We ran an optimally tuned hybrid (PBE-based) on YInSe2 (space group R-3m) and found that its tuned SR EXX fraction is 29.6 % and its spread of the Wannier function used for tuning is 2.83 Å².